{"formula": "rhombohedral GeBi2Se4", "sg": "R-3m", "case": "nanosheet, 2 layers", "xc": "HSE06 hybrid DFT", "theoretical minimum direct band gap [eV]": 0.977}